| Compound | Symmetry | Case | Theory | Remark | Isotropic part of the ¹³⁹La hyperfine tensor [MHz] | b(¹³⁹La) (A∥ = a_iso + 2b) [MHz] |
|---|---|---|---|---|---|---|
| hexagonal lanthanum(III) oxide | P-3m1 | yttrium-on-lanthanum substitution next to an yttrium-on-lanthanum substitution, charge -1, spin 1/2, about C1 symmetry, nucleus: La with 7 O at 2.35 to 2.89 Å, with the most spin | DD-PBE0 on HSE06 geometries | the defect's images may have set the spin's place; the isotropic part lacks core polarization | -6.74 | 6.18 |